Q: What does evGW0 give for SnGe2O6 [P-31m]?
A: The computed energy gap is 4.27 eV.